DFT results

| formula | symmetry | case | functional | electron affinity (EA) [eV] |
|---|---|---|---|---|
| KAuSe | Cmcm | (010) surface, 4.1 Å film | HSEsol | 1.56 |
| Hg$_4$CdTe$_5$ | Imm2, No. 44 | (010) slab, 11.5 Å film | HSE | 4.05 |
| PtTeCl2 | P-1 | sheet, 1 layer | rVV10 | 5.64 |
| Sr$_2$BaO$_3$ | Immm, No. 71 | (100) slab, 5.5 Å film | r²SCAN | 1.37 |